{"formula": "VCd₃AgO₆", "sg": "R3̄c", "xc": "PBE+U", "magnetic moment per atom [μB/atom]": 0.00}
{"formula": "Ba2NiTeO6", "sg": "R-3m", "xc": "DFT-r2SCAN", "magnetic moment per atom [μB/atom]": 0.00}
{"formula": "V₂ScYO₆", "sg": "P3̄m1", "case": "ferromagnetic (0001) planes stacked antiferromagnetically", "xc": "DFT-PBE", "magnetic moment per atom [μB/atom]": 0.00}
{"formula": "MnTiPb₂O₆", "sg": "P4/mmm", "xc": "PBE+U", "magnetic moment per atom [μB/atom]": 0.31}